With rev-vdW-DF2, we obtain for alpha-ZnP2 a shortest P-P distance of 2.187 Å and a shortest P-Zn distance of 2.356 Å.